Calculations on MoF6 adsorbed on methylated amorphous SiO₂ with 2.8 × 10¹⁴ Si-CH₃/cm² and 1.4 × 10¹⁴ OH/cm² (SiOCH model) (lateral cell area: 1.45 nm²) with rev-vdW-DF2//r2SCAN+rVV10 (remark: not checked against measurements; one patch of a glass that a learned potential made; the slab may have a lower form) yield an adsorption energy of the intact molecule, negative when bound of -0.40 eV.